Simulation summary

HSE06 gives substitutional Sn on an Zn site with added H near the amorphous Al2O3/amorphous InGaZn4O7 interface (a-InGaZn4O7 side of interface 1, d = 2.3 Å) (remark: one site in one model; shallow levels aren't counted) an equilibrium charge state over the entire bandgap of amorphous InGaZn4O7 of 3 e. HSE06 gives O-deficient site (V_O) with 2 F added, close to the a-HfO2/a-InGaZn4O7 interface (a-HfO2 side of interface 1, d = 1.8 Å) (remark: one site in one model; shallow levels aren't counted) an equilibrium charge state over the entire bandgap of amorphous InGaZn4O7 of 0.00 e.